Simulation summary

| Compound | Space group | Method | Result |
|---|---|---|---|
| Ta4V9 | No. 166 | r²SCAN | net moment 0.08 μB/atom |
| MgAg2Au | No. 123 | r²SCAN | states at the Fermi level 0.27 per eV per atom |
| iron (Fe) | No. 166 | r²SCAN | absorption of a small sphere in water (400 to 700 nm) 15 μm²/μm³; absorption of a small sphere in water (700 to 1350 nm) 5.9 μm²/μm³ |
| ScRhGa4 | Cmcm | r²SCAN | plasma frequency 4.68 eV; rms Fermi velocity 6.81 ×10⁵ m/s; resistivity times mean free path 16.1 ×10⁻¹⁶ Ω m²; lowest plasma frequency 3.33 eV; highest plasma frequency 5.82 eV; resistivity times mean free path along best axis 10.4 ×10⁻¹⁶ Ω m² |
| Sr3HfGe2O9 | P-3m1 | r²SCAN | nearest neighbours (Ge–O) 1.87 Å; nearest neighbours (Hf–O) 2.05 Å; nearest neighbours (Sr–O) 2.69 Å |
| TiMnPt6 | No. 123 | r²SCAN | states at the Fermi level 0.66 per eV per atom |
| MgTi2 | I4/mmm | r²SCAN | mean Bader basin volume (Mg) 9.3 Å³; mean Bader basin volume (Ti) 22.7 Å³ |
| TlSrPSe4 | No. 11 | r²SCAN+rVV10 | field gradient Vzz (Tl) 4.43 ×10²¹ V/m²; field gradient's asymmetry (Tl) 0.51; field gradient Vzz (Sr) -3.01 ×10²¹ V/m²; field gradient's asymmetry (Sr) 0.70; quadrupole coupling size (Sr) 22.2 MHz; highest NQR line (Sr) 3.54 MHz |